First-principles data

tetragonal CoNi5Cu4 (No. 123), (110) surface plane, d_slab = 3.5 Å by DFT (PBEsol) → electronic density of states near the Fermi level (within about 0.2 eV) 1.495 states/eV per atom, maximum local spin moment 1.907 Bohr magnetons
hexagonal NbTe2 (niobium(IV) telluride) (No. 194) by r2SCAN+D3(BJ) → a 3.693 Å, c 26.94 Å, mass density 7.266 g cm⁻³, mean nearest-neighbor separation 2.795 Å, mean interlayer spacing ⟨d⟩ 6.735 Å [observed: NbTe2 (C2/m): density = 7.62 g/cm³]
tetragonal Mg2ZrRh (No. 139) by HISS → electronic density of states near the Fermi level (within about 0.2 eV) 0.396 states/eV per atom
orthorhombic Pd3Ag4 (No. 71) by MS-PBEl → electronic density of states near the Fermi level (within about 0.2 eV) 0.368 states/eV per atom
orthorhombic SrPt2In3 (No. 63), (110) surface plane, d_slab = 6.7 Å by SG4 (remark: doubtful) → electronic density of states near the Fermi level (within about 0.2 eV) 0.512 states/eV per atom
monoclinic Nb2VCr (No. 5) by DFT (PBEsol) → electronic density of states near the Fermi level (within about 0.4 eV) 1.128 states/eV per atom, Hill-averaged shear modulus G_H 36.23 GPa, polycrystalline Young's modulus (Hill) 102.5 GPa, ΔE_mix vs. Immm V3Cr and Immm Nb3Cr 31.54 meV atom⁻¹, Poisson's ratio from the Hill-averaged bulk and shear moduli 0.414, v_L (polycrystal) 5.543 km/s
monoclinic HfPtSe2Te2 (No. 8), nanosheet, 3-layer slab by r2SCAN+D3(BJ)-ATM → cleaving energy 0.3 J m⁻²
monoclinic Ga2Te5 (digallium pentatelluride) (No. 12) by r2SCAN+D3(BJ) → average nearest-neighbor distance for tellurium atoms 2.703 Å
monoclinic CdSnO3 (cadmium metastannate) (No. 11), Bi_Sn center, 1 out of 6 by HSE06 hybrid DFT (remark: doubtful) → calculated maximum bandgap in the neighbourhood of the Fermi energy 0.656 eV [observed: undoped CdSnO3 (perovskite): band gap = 3.0 eV]
triclinic CdSnSe2 (No. 2), V_Sn^0 center (site 2 of 2), 24 atoms per supercell, pure elements as reference by PET-OMat-S+D3(BJ) (machine-learned potential) → E_form 0.9 eV
rhombohedral InGa3P3As (No. 160), (11-20) surface plane, d_slab = 9.9 Å by DFT (PBEsol) → ionization energy 5.1 eV
Sn2Cd2S2TeSe (Pmm2) by DFT (PBEsol) → ΔE_mix vs. Pmmn SnCdSSe and Pmmn SnCdSTe 8.271 meV atom⁻¹
tetragonal ordered LaSe0.8S0.2 (No. 139), (100) surface plane, d_slab = 6.3 Å by r2SCAN meta-GGA → mean nearest-neighbor separation 2.951 Å, slab thickness d between the centres of the outermost atoms 4.397 Å, closest atom–atom distance 2.826 Å
trigonal TlMnAsI6 (No. 149) by DFT (PBEsol) → total magnetic moment per atom 0.6 μB/atom
trigonal NbS (niobium(II) sulfide) (No. 156), Cd_Nb center, 1 out of 18 by SCAN+rVV10 (remark: doubtful: it includes the strain energy of another functional's geometry) → substitution energy E_sub 2.4 eV
orthorhombic Ti5In (No. 38), (010) surface plane, d_slab = 4.4 Å by r2SCAN meta-GGA → surface energy 1.8 J m⁻²